Computed values

At the BLYP level, a (010)-oriented Cd2 Cs2 Po2 S1 surface (C2/m) (t_film = 4.7 Å) (remark: doubtful: it includes the strain energy of another functional's geometry) shows a surface energy σ of 0.21 J m-2.